| crystal | space group | theory | remark | result |
|---|---|---|---|---|
| InAl2P3 | Cc | a search for surface states (r2SCAN) | may differ on a face or cut of like energy | computed in-gap extent of unoccupied surface states below the bulk CBM 0.33 eV; computed energy by which filled surface states extend into the bandgap 0.00 eV; computed energy range of the band gap covered by surface states 0.34 eV |
| SbSiTe3 | P-31m | HSE | - | heat of formation -0.1 eV/atom |
| ZrSe2S | P21/m | HSE | - | computed Eg (direct) 1.12 eV; computed Eg (with SOC) 0.98 eV |
| Hg4SeS3 | C2 | r²SCAN | - | bulk modulus K 17 GPa |